{"compound": "ordered GaSe0.5S0.5", "space_group": "P-3m1", "method": "HSE06@PBE", "theoretical band gap [eV]": 1.99}